{"formula": "Ba3Rh4Ge4", "sg": "I-43m, cubic", "xc": "DFT-PBEsol", "resistivity of a square wire of width 8 nm at 300 K [μΩ cm]": 116.3}
{"formula": "Li2Tl", "sg": "Cmcm", "xc": "DFT-PBEsol", "resistivity of a square wire of width 8 nm at 300 K [μΩ cm]": 24.4}
{"formula": "LaRu2GeSi", "sg": "I4mm, tetragonal", "xc": "DFT-PBEsol", "resistivity of a square wire of width 8 nm at 300 K [μΩ cm]": 18.5}
{"formula": "MgPd2Be", "sg": "P4/mmm, tetragonal", "xc": "DFT-PBEsol", "resistivity of a square wire of width 8 nm at 300 K [μΩ cm]": 13.4}
{"formula": "LiThH4", "sg": "P4/mmm, tetragonal", "xc": "DFT-PBEsol", "resistivity of a square wire of width 8 nm at 300 K [μΩ cm]": 43.7}
{"formula": "rock salt lanthanum monoxide", "xc": "DFT-PBEsol", "resistivity of a square wire of width 8 nm at 300 K [μΩ cm]": 24.1}
{"formula": "CaRu2P2", "sg": "I4/mmm, tetragonal", "xc": "DFT-PBEsol", "resistivity of a square wire of width 8 nm at 300 K [μΩ cm]": 28.1}
{"formula": "Ba2PtIrN2", "sg": "Pmmm, orthorhombic", "xc": "DFT-PBEsol", "resistivity of a square wire of width 8 nm at 300 K [μΩ cm]": 5.7}
{"formula": "Th2Sb2AsSe", "sg": "P4mm, tetragonal", "xc": "DFT-PBEsol", "resistivity of a square wire of width 8 nm at 300 K [μΩ cm]": 25.5}
{"formula": "Nb2Cd", "sg": "Fmmm, orthorhombic", "xc": "DFT-PBEsol", "resistivity of a square wire of width 8 nm at 300 K [μΩ cm]": 26.3}
{"formula": "MgRh4Al3", "sg": "Im-3m, cubic", "xc": "DFT-PBEsol", "resistivity of a square wire of width 8 nm at 300 K [μΩ cm]": 27.9}
{"formula": "ZrCu4Ag", "sg": "F-43m, cubic", "xc": "DFT-PBEsol", "resistivity of a square wire of width 8 nm at 300 K [μΩ cm]": 44.5}
{"formula": "ScZrB2C", "sg": "R3m, rhombohedral", "xc": "DFT-PBEsol", "resistivity of a square wire of width 8 nm at 300 K [μΩ cm]": 29.7, "phonon-limited mass resistivity at 300 K [μΩ cm g/cm³]": 77.4}
{"formula": "Ti2B2O", "sg": "R-3m, rhombohedral", "xc": "DFT-PBEsol", "resistivity of a square wire of width 8 nm at 300 K [μΩ cm]": 25.6}